DFT results

We ran r²SCAN-D4//ωB97X-D3(BJ) on gaseous Ir(hfac) (name: (hexafluoroacetylacetonato)iridium) (remark: not checked against measurements) and found that its vertical ionization energy is 8.00 eV, its adiabatic ionization energy is 7.96 eV, its adiabatic electron affinity is 1.87 eV and its anion vertical detachment energy is 2.11 eV. When gaseous TiClBr3 (name: tribromochlorotitanium) is calculated with B2GP-PLYP-D3(BJ)//ωB97X-D3(BJ), the vertical ionization energy is 10.58 eV. We ran B2GP-PLYP-D3(BJ)//ωB97X-D3(BJ) on gaseous MoBr(CO)4 (name: bromotetracarbonylmolybdenum) (remark: not checked against measurements) and found that its vertical ionization energy is 8.47 eV, its vertical electron affinity is 3.35 eV, its adiabatic electron affinity is 3.75 eV and its anion vertical detachment energy is 4.07 eV. We ran B2GP-PLYP-D3(BJ)//ωB97X-D3(BJ) on gaseous CF2CFCF2 (name: pentafluoroallyl radical) (remark: not checked against measurements) and found that its vertical ionization energy is 8.06 eV, its vertical electron affinity is 0.18 eV and its anion vertical detachment energy is 2.37 eV. When gaseous PdF2 (name: palladium difluoride) is calculated with CCSD(T)//ωB97X-D3(BJ) (remark: not checked against measurements; a ground state's spin is unsure), the vertical ionization energy is 11.74 eV, the adiabatic ionization energy is 11.56 eV, the vertical electron affinity is 3.27 eV and the adiabatic electron affinity is 3.52 eV. We ran CCSD(T)//ωB97X-D3(BJ) on gaseous PH3 (name: phosphine) and found that its vertical ionization energy is 10.56 eV. We ran CCSD(T)//ωB97X-D3(BJ) on gaseous HfI2 (name: hafnium diiodide) (remark: not checked against measurements) and found that its vertical ionization energy is 7.64 eV, its adiabatic ionization energy is 7.28 eV and its adiabatic electron affinity is 1.53 eV. When gaseous CdI (name: cadmium monoiodide) is calculated with CCSD(T)//ωB97X-D3(BJ) (remark: not checked against measurements), the vertical ionization energy is 8.10 eV, the adiabatic ionization energy is 8.10 eV and the adiabatic electron affinity is 2.49 eV. When gaseous TaCl5 (name: tantalum pentachloride) is calculated with B2GP-PLYP-D3(BJ)//ωB97X-D3(BJ) (remark: not checked against measurements), the vertical ionization energy is 11.30 eV, the adiabatic ionization energy is 10.24 eV, the vertical electron affinity is 2.20 eV, the adiabatic electron affinity is 2.47 eV and the anion vertical detachment energy is 2.70 eV. When gaseous RhMeCl (name: chloro(methyl)rhodium) is calculated with r²SCAN-D4//ωB97X-D3(BJ) (remark: not checked against measurements), the vertical ionization energy is 8.57 eV, the adiabatic ionization energy is 8.48 eV, the vertical electron affinity is 1.55 eV, the adiabatic electron affinity is 2.04 eV and the anion vertical detachment energy is 2.55 eV. When gaseous SnH3Ph (name: trihydrido(phenyl)tin) is calculated with ωB97M-V//ωB97X-D3(BJ) (remark: not checked against measurements), the vertical ionization energy is 9.13 eV and the adiabatic ionization energy is 8.83 eV. We ran PBE0-D3(BJ)//ωB97X-D3(BJ) on gaseous Cr(CO)6 (name: hexacarbonylchromium) and found that its vertical ionization energy is 8.59 eV. We ran CCSD(T)//ωB97X-D3(BJ) on gaseous AlO2 (name: aluminium dioxide) (remark: not checked against measurements) and found that its vertical ionization energy is 10.51 eV, its vertical electron affinity is 4.10 eV, its adiabatic electron affinity is 4.24 eV and its anion vertical detachment energy is 4.35 eV. When gaseous TiCp(OMe)2 (name: (cyclopentadienyl)dimethoxotitanium) is calculated with r²SCAN-D4//ωB97X-D3(BJ) (remark: not checked against measurements), the vertical ionization energy is 6.32 eV and the adiabatic ionization energy is 6.21 eV. When gaseous LaOF (name: fluorooxolanthanum) is calculated with B2GP-PLYP-D3(BJ)//ωB97X-D3(BJ) (remark: not checked against measurements), the vertical ionization energy is 9.02 eV, the adiabatic ionization energy is 8.63 eV and the vertical electron affinity is 0.81 eV. We ran ωB97M-V//ωB97X-D3(BJ) on gaseous MoCp(CO)3 (name: tricarbonyl(cyclopentadienyl)molybdenum) (remark: spin-contaminated) and found that its vertical ionization energy is 7.64 eV. We ran r²SCAN-D4//ωB97X-D3(BJ) on gaseous Mo(CO)(PH3) (name: carbonyl(phosphine)molybdenum) (remark: not checked against measurements; a ground state's spin is unsure; the neutral has a lower form) and found that its vertical ionization energy is 6.64 eV, its adiabatic ionization energy is 6.07 eV, its vertical electron affinity is 0.76 eV and its adiabatic electron affinity (the anion is rearranged) is 2.31 eV. When gaseous HfCl4(C2H4) (name: tetrachloro(ethylene)hafnium) is calculated with r²SCAN-D4//ωB97X-D3(BJ) (remark: not checked against measurements), the vertical ionization energy is 10.19 eV, the vertical electron affinity is 0.85 eV, the adiabatic electron affinity is 2.06 eV and the anion vertical detachment energy is 3.28 eV. We ran ωB97M-V//ωB97X-D3(BJ) on gaseous CFI3 (name: fluorotriiodomethane) and found that its vertical ionization energy is 9.32 eV. We ran CCSD(T)//ωB97X-D3(BJ) on gaseous Y(NH2)2 (name: diamidoyttrium) (remark: not checked against measurements) and found that its vertical ionization energy is 5.61 eV, its adiabatic ionization energy is 5.56 eV, its vertical electron affinity is 0.86 eV, its adiabatic electron affinity is 0.93 eV and its anion vertical detachment energy is 0.92 eV. When gaseous SnH(OMe)2 (name: hydridodimethoxotin) is calculated with PBE0-D3(BJ)//ωB97X-D3(BJ) (remark: not checked against measurements), the vertical ionization energy is 8.24 eV, the adiabatic ionization energy is 7.38 eV, the vertical electron affinity is 1.71 eV, the adiabatic electron affinity is 2.48 eV and the anion vertical detachment energy is 3.09 eV. When gaseous NHCl2 (name: dichloroamine) is calculated with ωB97M-V//ωB97X-D3(BJ), the vertical ionization energy is 10.34 eV. When gaseous SiMe2(OEt) (name: ethoxodimethylsilicon) is calculated with ωB97M-V//ωB97X-D3(BJ) (remark: not checked against measurements), the vertical ionization energy is 7.00 eV, the adiabatic ionization energy is 5.75 eV, the vertical electron affinity is 0.36 eV, the adiabatic electron affinity is 1.04 eV and the anion vertical detachment energy is 1.66 eV. We ran PBE0-D3(BJ)//ωB97X-D3(BJ) on gaseous OsCl4 (name: osmium tetrachloride) (remark: not checked against measurements; a ground state's spin is unsure) and found that its vertical ionization energy is 9.79 eV, its adiabatic ionization energy is 8.94 eV, its vertical electron affinity is 3.50 eV and its adiabatic electron affinity is 3.89 eV. When gaseous SiCl4(NHMe2) (name: tetrachloro(dimethylamine)silicon) is calculated with PBE0-D3(BJ)//ωB97X-D3(BJ) (remark: not checked against measurements), the vertical ionization energy is 9.98 eV, the adiabatic ionization energy (the cation is in loosely held pieces) is 7.85 eV, the adiabatic electron affinity is 0.86 eV and the anion vertical detachment energy is 2.28 eV. When gaseous TeMe(vinyl) (name: methyl(vinyl)tellurium) is calculated with PBE0-D3(BJ)//ωB97X-D3(BJ) (remark: not checked against measurements), the vertical ionization energy is 7.68 eV and the adiabatic ionization energy is 7.61 eV. When gaseous ScCl2(NEtMe) (name: dichloro(ethylmethylamido)scandium) is calculated with B2GP-PLYP-D3(BJ)//ωB97X-D3(BJ) (remark: not checked against measurements), the vertical ionization energy is 8.81 eV, the adiabatic ionization energy (the cation is rearranged) is 7.94 eV, the vertical electron affinity is 0.79 eV, the adiabatic electron affinity is 1.02 eV and the anion vertical detachment energy is 1.23 eV. When gaseous GeHEt2 (name: diethylhydridogermanium) is calculated with ωB97M-V//ωB97X-D3(BJ) (remark: not checked against measurements), the vertical ionization energy is 7.41 eV, the adiabatic ionization energy is 6.51 eV, the vertical electron affinity is 0.66 eV, the adiabatic electron affinity is 1.35 eV and the anion vertical detachment energy is 1.82 eV. When gaseous OsF2 (name: osmium difluoride) is calculated with r²SCAN-D4//ωB97X-D3(BJ) (remark: not checked against measurements), the vertical ionization energy is 9.90 eV, the adiabatic ionization energy is 9.76 eV, the vertical electron affinity is 2.35 eV, the adiabatic electron affinity is 2.37 eV and the anion vertical detachment energy is 2.46 eV. We ran PBE0-D3(BJ)//ωB97X-D3(BJ) on gaseous Sr(O2CH)2 (name: bis(formato)strontium) (remark: not checked against measurements) and found that its vertical ionization energy is 9.92 eV, its adiabatic ionization energy (the cation is rearranged) is 9.45 eV, its adiabatic electron affinity is 0.49 eV and its anion vertical detachment energy is 0.78 eV. We ran PBE0-D3(BJ)//ωB97X-D3(BJ) on gaseous AlMe2(OCH2CF3) (name: dimethyl(2,2,2-trifluoroethoxo)aluminium) (remark: not checked against measurements) and found that its vertical ionization energy is 9.74 eV, its adiabatic ionization energy (the cation is rearranged) is 8.73 eV, its adiabatic electron affinity is 0.31 eV and its anion vertical detachment energy is 1.22 eV. We ran ωB97M-V//ωB97X-D3(BJ) on gaseous SiH3O (name: siloxy radical) (remark: not checked against measurements) and found that its vertical ionization energy is 11.40 eV, its adiabatic ionization energy (the cation is rearranged) is 6.13 eV, its vertical electron affinity is 2.67 eV and its anion vertical detachment energy is 3.58 eV.